First-principles data

| formula | space group | case | lab value | method | remark | result |
|---|---|---|---|---|---|---|
| MgTe | F-43m | - | - | CHGNet 0.3.0 (machine-learned potential) | - | speed of sound (longitudinal, polycrystalline) 4.198 km s⁻¹; speed of sound (shear waves, polycrystal) 1.219 km s⁻¹; Debye temperature from elastic constants 127.1 K |
| CuFeMnNi | Pmmm | - | - | MACE-MPA-0 (machine-learned potential) | not the ground state | mean atomic volume 12 Å3/atom |
| Cd4SSe3 | P-43m | +1% (001) biaxial strain | - | PBE | - | mean atomic volume 29 Å3/atom |
| RhSi | P2_1/c | (100) in-plane biaxial strain of -1.5%, no out-of-plane cell relaxation | - | PBE | - | avg. NN distance r_NN 2.399 Å; distance from silicon to the closest atom in its first coordination shell 2.399 Å; largest Si–ligand distance in the first coordination shell 2.809 Å |
| HfS8Sn3 | - | 2D form, in-plane ε_xx = ε_yy = -1% | - | LDA | - | valence band maximum below the vacuum level 6.6 eV |
| face-centered cubic Ag | - | uniaxial strain ∥ [001]: +2%, transverse dimensions constant | - | PBE | - | density of states within about 0.2 eV of the Fermi energy 0.278 states/eV per atom; average Fermi velocity 13.84 10⁵ m/s; strain energy E_s 1.764 meV per atom; uniaxial stress σ (positive in tension) 2.037 GPa |
| In2AsSb | P-4m2 | on the lattice of In2PSb | - | PBE | without LO-TO splitting | highest Γ-point phonon frequency 203 cm⁻¹ |
| CN3NbW3 | P3m1 | - | - | PET-MAD-S 1.6 (machine-learned potential) | - | Voigt–Reuss–Hill shear modulus 138.6 GPa; isotropic Young's modulus in the Voigt–Reuss–Hill (VRH) scheme 359.9 GPa; elastic constant C11 478.4 GPa; elastic constant C12 188.2 GPa; elastic constant C13 181.4 GPa; elastic constant C33 632.1 GPa |
| Ni6SiTe2 | I4mm | - | - | PET-OMat-S (machine-learned potential) | - | incompressibility 117 GPa |
| NiAuSn6Bi2 | C2 | -0.75% biaxial strain in the (010) plane | - | PBEsol | - | computed E_gap 0.0 eV |
| NbO5Ta | P2/m | - | - | PBEsol | - | direction-averaged hole mass m_h (harmonic mean) 1.736 m_0 |
| LaO6PbV2 | Cmmm | - | - | PBE+U | - | magnetization M 0.0 μ_B/atom |
| As2CrKS7 | C2 | - | - | PBEsol | doubtful | direction-averaged hole mass m_h (harmonic mean) 3.415 m_0 |
| AgCaLaO6Te | F-43m | - | - | MACE-MPA-0 (machine-learned potential) | - | lowest zone-centre optic mode frequency (negative when imaginary) -257.3 cm⁻¹ |
| MgO | F-43m | - | MgO (rock-salt, Fm-3m): band gap 7.8 eV (approximate) | PBE0 | - | computed E_gap 5.8 eV |
| Mg5Zn2O7 | C2/m | +4.5% uniaxial strain along [010] | - | PBEsol | - | direction-averaged hole mass m_h (harmonic mean) 2.171 m_0; strain energy E_s 10.76 meV per atom; uniaxial stress σ (positive in tension) 7.543 GPa |